Computed values

Task: estimate the r2SCAN+rVV10 with PBEsol's Born charges and ε∞ result for a (110) superlattice of perovskite BaTiO3 and BaZrO3 (2 and 2 cation planes in turn, stress-free, space group Pma2, pseudocubic axes a ≤ b, single domain at 0 K and fixed strain) (remark: this method missed its lab check; the cell is polar, so this may be a frozen ferroelectric's response).
Answer: lowest principal static permittivity 28.4, middle principal static permittivity 74.7 and highest principal static permittivity 94.1